DFT results

PBE+D3(BJ) run on AlBN2 (Amm2) finished: atomic volume = 11.3 A^3/atom
DFT-PBE run on BaPd2PAs (P4/mmm), +1% biaxial strain in the (001) plane finished: mean in-plane stress (negative in compression) = 1.052 GPa